Simulation summary

WTaS3Se in P3m1, neutral sulfur-site vacancy (site 2 of 6), 36-atom cell, from the pure elements by r²SCAN+D3(BJ)-ATM+SOC (remark: doubtful: it includes the strain energy of another functional's geometry) -> formation energy 3.9 eV
MgZn4O5 in I-4, neutral magnesium on the zinc site, 30-atom cell, from the pure elements by DFT (PBE) (remark: doubtful: it includes the strain energy of another functional's geometry) -> formation energy -2.2 eV